Computed values

[r2SCAN] NiCuAl3, (11-20) film, about 8 Å thick, with Co for the outermost Al (remark: doubtful): vacuum work function = 4.40 eV
[PBEsol] Zn₇SeTe₆ in R3m, neutral Te-site vacancy (VTe) (site 5 of 6), 42-atom cell: mean radial displacement of the defect's first coordination shell (positive outward) = -0.417 angstrom, largest atomic shift in the host crystal = 0.856 angstrom
[GAM] Ir₄Co₆AgRh in Fmm2: DOS within ~0.4 eV of EF = 1.235 states/eV per atom, spin polarisation near the Fermi level = -40.81 %, largest atomic spin magnetic moment = 1.955 μ_B
[HSE06] CaMg₂AsSb(112̄0) slab in P3m1, 6.7 Å film: average nearest-neighbour interatomic distance = 2.753 angstrom, film thickness t from the outermost nuclear positions = 5.040 angstrom, min. internuclear distance = 2.604 angstrom